Calculated properties

r²SCAN+U gives EuGa$_{2}$ intermetallic (Imma) a paramagnetic Curie temperature θ$_{p}$ of 37 K.
r²SCAN+rVV10 with HSE06 band edges predicts that O on F's site in Sn(PF6)F (P1) (site 1a at 0.03 0.95 0.43, in the growth that favours it most) has a formation energy ΔE$_{f}$ with the Fermi level at the center of the bandgap of 0.68 eV.
r²SCAN+rVV10 predicts that the ScN(001)/Au(111) interface (remark: this method failed its lab check) has a contact angle of 83 deg.
r²SCAN with HSE06 band edges gives fluorine on the oxygen site in Mg$_{3}$(BO$_{3}$)F$_{3}$ (P6$_{3}$/m) (in the growth limit that most favours this defect) a formation energy ΔE$_{f}$ with the Fermi level at the center of the bandgap of 0.81 eV.